According to LDA+SOC, Heusler NbCo2Al [Fm-3m, #225] (ε_[001] = -1.5%, uniaxial) has a net magnetization of 0.4 μ_B/atom. Measurements on unstrained NbCo2Al (L2_1, Fm-3m) find a saturation moment per atom of 0.338 μB.

According to HSE06, GdCuO2 [P6_3/mmc, #194] has a net magnetization of 1.8 μ_B/atom.

At the SOGGA level, HfTiCoIn [P4mm, #99] shows a net magnetization of 0.1 μ_B/atom.

At the PBEsol level, PrNi5 [P6/mmm, #191] ((0001) biaxial strain, ε = +1.6%) (remark: doubtful) shows a net magnetization of 0.0 μ_B/atom.

According to r2SCAN, AlCrRh4Ga2 [P4/mmm] has a net magnetization of 0.0 μ_B/atom.

According to rVV10, Fe2Ga2S5 [P-3m1, #164] (remark: not the ground state) has a net magnetization of 0.8 μ_B/atom.

According to PBEsol+SOC, LiCrS2 [P-3m1, #164] (with the lattice vectors of LiCrSe2) has a net magnetization of 0.7 μ_B/atom.

At the HSEsol level, Cr4C3O [Cmmm] shows a net magnetization of 1.2 μ_B/atom.

At the PBEsol level, austenitic Ni2MnGa shows a net magnetization of 1.0 μ_B/atom. In experiments on Ni2MnGa (Fm-3m), the saturation moment per atom is 1.05 μB.

At the PBEsol level, Co2Pt3Pd2 [C2/m] (spins alternating (010) planes) shows a net magnetization of 0.0 μ_B/atom.

At the LAK level, TaVSi6C8 [Pm, #6] (ε_[100] = +3%, uniaxial) shows a net magnetization of 0.1 μ_B/atom.

According to PBEsol, Sc2TiInO6 [R3] (at 6 GPa) has a net magnetization of 0.1 μ_B/atom.

According to LDA, IrRh2Fe3Co2 [Fmmm, #69] has a net magnetization of 1.1 μ_B/atom.

According to r2SCAN, Co7Pd2 [P-62m, #189] has a net magnetization of 1.5 μ_B/atom.

At the HISS level, IrCo6Pt [P-6m2, #187] shows a net magnetization of 1.7 μ_B/atom.

At the HSE06 level, Mn2NiMoO6 [R3, #146] (at 8 GPa) (remark: doubtful) shows a net magnetization of 0.8 μ_B/atom.

At the LDA level, LaMnNP [P4/nmm] shows a net magnetization of 0.1 μ_B/atom.

At the r2SCAN level, Hf2Fe7 [C2/m, #12] (shear strain of +3.38% between the [100] and [010] directions) shows a net magnetization of 1.7 μ_B/atom.

According to PBEsol, MnN2Se2 [P-3m1, #164] ((0001) biaxial strain, ε = -3%) has a net magnetization of 0.5 μ_B/atom.

At the HSE06 level, Pu2Pt2Ge [P4/mbm, #127] (remark: not the ground state; doubtful: the cell isn't fully relaxed) shows a net magnetization of 2.0 μ_B/atom.

At the r2SCAN level, Cr2Ru3Rh3Hg4 [Pmmm, #47] (remark: doubtful) shows a net magnetization of 0.4 μ_B/atom.

According to r2SCAN, Ni5AuIn2 [I4/mmm, #139] (with the lattice vectors of CoNi5In2) has a net magnetization of 0.1 μ_B/atom.

At the r2SCAN level, B20 CrGe [P213] (+1.5% uniaxial strain along [111], other dimensions held) shows a net magnetization of 1.0 μ_B/atom.

According to PBEsol, MnRh5Cu2 [I4/mmm, #139] ((100) biaxial strain, ε = -0.8%) has a net magnetization of 0.2 μ_B/atom.